Calculated properties

Sr2Cu2In [Cmmm] | r²SCAN | L* 77 | CIELAB a* 7 | CIELAB b* (+ yellow, − blue) 11 | CIELAB chroma C* 13
SrScTiPt2 [I-4m2] | r²SCAN | ħω_p 2.40 eV | rms electron group velocity at EF 2.73 ×10⁵ m/s | λ × ρ0 26.1 ×10⁻¹⁶ Ω m² | minimum plasma frequency 1.86 eV | maximum plasma energy ħω_p 2.63 eV | resistivity × MFP along the best axis 22.3 ×10⁻¹⁶ Ω m²
Nb2Cr4Ge3C3 [C2/c] | r²SCAN | average partial charge on niobium by Bader partitioning 1.49 e | average partial charge on chromium by Bader partitioning 1.03 e | average partial charge on germanium by Bader partitioning -0.70 e | average partial charge on carbon by Bader partitioning -1.66 e
CsTcH2F8 [P-1] | r²SCAN | ΔEf -2.3 eV atom⁻¹
ScPt2Zn2Ga2 [R-3m] | r²SCAN | spectral reflectance R(λ) at 450 nm 49 % | spectral reflectance R(λ) at 550 nm 51 % | spectral reflectance R(λ) at 633 nm 51 % | spectral reflectance R(λ) at 650 nm 51 %
Fr5AmO6 [C2/m] | r²SCAN shifted to the HSE06 gap | static refractive index n(0) 1.99 | electronic dielectric constant 3.95 | refractive index at 589 nm 1.90 | Δn (long-wavelength limit) 0.024 | refractive-index anisotropy at 589 nm 0.305 | energy at which direct absorption first reaches 1 per micrometre 1.98 eV
Co3SnO8 [P63mc] | HSE06 | size of the largest magnetic moment inside any cobalt atomic sphere 0.96 μB | size of the largest magnetic moment inside any oxygen atomic sphere 0.15 μB
Rb4LaU3Te8 [R-3m] | r²SCAN+rVV10 | net magnetization 0.6 μB/atom
BaNiAs2 [Cmcm] | r²SCAN | interband ε2 at 3 eV 8.6 | interband ε2 at 5 eV 7.1
gadolinium orthochromite [Pnma] | r²SCAN+U | largest spin magnetic moment in an atom-centered sphere 6.85 μB | average spin splitting within 1 eV below the valence band maximum 0.019 eV | mean spin splitting ⟨ΔEs⟩ of the empty bands (lowest 1 eV) 0.007 eV | ΔE (lowest non-altermagnetic order minus lowest altermagnetic order) 0.4 meV per magnetic atom
rhombohedral cesium triiodogermanate | r²SCAN+rVV10 shifted to the HSE06 gap | static refractive index n(0) 2.61 | electronic dielectric constant 6.83 | refractive index at 589 nm 3.18 | Δn (long-wavelength limit) 0.018 | refractive-index anisotropy at 589 nm 0.087 | energy at which direct absorption first reaches 1 per micrometre 1.19 eV
Sr(NO2)2·H2O [P21] | r²SCAN shifted to the HSE06 gap | energy at which direct absorption first reaches 1 per micrometre 4.21 eV | calculated absorption edge offset above Eg 0.01 eV | energy at which direct absorption first reaches 10 per micrometre 5.98 eV | coefficient of direct absorption for 589 nm light 0.00 per μm | maximum theoretical PV efficiency for a 0.5-micrometer-thick absorber (direct absorption only) 0.0 %
ordered Ba3Sb1.5P0.5 [P21/c] | r²SCAN+rVV10 shifted to the HSE06 gap | calculated absorption edge offset above Eg 0.16 eV | energy at which direct absorption first reaches 10 per micrometre 1.96 eV | coefficient of direct absorption for 589 nm light 15 per μm | maximum theoretical PV efficiency for a 0.5-micrometer-thick absorber (direct absorption only) 28.6 %
AgInHfS3 [Cmcm] | r²SCAN | average QTAIM atomic volume of Ag 24.1 Å3 | average QTAIM atomic volume of In 22.1 Å3 | average QTAIM atomic volume of Hf 12.3 Å3 | average QTAIM atomic volume of S 27.1 Å3
Ra2SrF6 [Immm] | r²SCAN shifted to the HSE06 gap | static refractive index n(0) 1.51 | electronic dielectric constant 2.28 | refractive index at 589 nm 1.52 | Δn (long-wavelength limit) 0.001 | refractive-index anisotropy at 589 nm 0.002 | Abbe number Vd 94
ordered Ba0.75Ca0.25Pd2 [R3m] | r²SCAN | wavelength of the reflectance dip 450 nm | dip reflectance 42 %
Ca4Ag3In [R-3m] | r²SCAN | interband ε2 at 0.5 eV 165 | interband ε2 at 0.75 eV 81 | interband ε2 at 1 eV 22 | interband ε2 at 1.25 eV 8.4 | interband ε2 at 1.5 eV 4.3 | interband ε2 at 2 eV 3.9
Mg2Ag2Au5 [P-1] | r²SCAN | interband ε2 at 3 eV 6.1 | interband ε2 at 5 eV 4.1
Hf2MnFe [Fm-3m] | r²SCAN | C11 132 GPa | C12 73.1 GPa | C44 47.0 GPa
Nb12ZnSn3 [Pmmm] | r²SCAN | width of the hyperbolic frequency range 0.00 eV | average interband contribution to Im(ε) in the 800–2500 nm range 48
TaNbMnB4 [Imm2] | r²SCAN | main component Vzz of the EFG tensor at Ta 7.39 ×10²¹ V/m² | η of the EFG at Ta 0.54 | absolute value of the nuclear quadrupole coupling constant of tantalum 566 MHz | highest ν_NQR(Ta) 118 MHz | main component Vzz of the EFG tensor at Nb 3.85 ×10²¹ V/m² | η of the EFG at Nb 0.39
CuAt [I4/m] | r²SCAN+rVV10 | average volume per atom 31 Å3/atom
Rb2AgInCl6 [R-3] | r²SCAN+rVV10 shifted to the HSE06 gap | static refractive index n(0) 1.81 | electronic dielectric constant 3.29 | refractive index at 589 nm 1.86 | Δn (long-wavelength limit) 0.010 | refractive-index anisotropy at 589 nm 0.011 | energy at which direct absorption first reaches 1 per micrometre 3.23 eV
La2Rh3IrGa4 [P-4m2] | r²SCAN | iridium 5d occupation number per atom 8.0 | occupied Ir 5d band center relative to the Fermi level -2.72 eV | gallium 4s occupation number per atom 1.1 | occupied Ga 4s band center relative to the Fermi level -7.00 eV | gallium 4p occupation number per atom 2.1 | occupied Ga 4p band center relative to the Fermi level -2.91 eV
Mg2Si2AsP3 [C2] | HSE06 | calculated band gap 1.9 eV
ZnTe2O5 [Pbcn] | r²SCAN | NN Te–O separation 1.87 Å | NN Zn–O separation 2.08 Å
CoGaCr2O6 [R3] | r²SCAN+U | in-plane (ab) electron effective mass 3.4 m_0 | me*[001] 2.1 m_0
Li2LaYSe4 [P2/m] | r²SCAN | m*_DOS (electrons) 0.70 m_0 | conduction-band effective DOS at 300 K 1.5e+19 cm^-3 | ΔE to next CB 0.09 eV | mh* 0.90 m_0 | valence band DOS mass 2.3 m_0 | hole effective density of states (Nv) at 300 K 9e+19 cm^-3
Ca3CoN3 [Cmcm] | r²SCAN | ∂Eg/∂p -3.0 meV/GPa | calculated bandgap volume deformation potential αV 0.27 eV | calculated aV (lowest direct gap) 0.27 eV | logarithmic volume derivative of the magnetic moment 0.31 | bulk modulus under hydrostatic loading 92.4 GPa
ZnAu2O4 [I41/amd] | r²SCAN | K/μ 3.00 | longitudinal sound velocity vL 3.77 km/s | speed of sound (transverse waves) 1.81 km/s | average acoustic velocity 2.04 km/s | Debye characteristic temperature 251 K | minimum lattice thermal conductivity κ_min 0.70 W/mK
stannite CuZn2GaSe4 | r²SCAN with spin–orbit coupling | r2SCAN gap with SOC 1.00 eV
Al2Sn(BO3)2F2 [I41/amd] | r²SCAN shifted to the HSE06 gap | energy at which direct absorption first reaches 1 per micrometre 5.57 eV | calculated absorption edge offset above Eg 0.24 eV | energy at which direct absorption first reaches 10 per micrometre 6.00 eV | coefficient of direct absorption for 589 nm light 0.00 per μm | maximum theoretical PV efficiency for a 0.5-micrometer-thick absorber (direct absorption only) 0.0 %